Q: What does r2SCAN give for trigonal InMnVH6 (P312, #149) (remark: doubtful: the cell isn't fully relaxed)?
A: The max. atomic spin moment m_s is 1.655 μ_B.

Task: estimate the LDA result for a 2D sheet of Sn2PtS6.
Answer: computed VBM–CBM gap 1.40 eV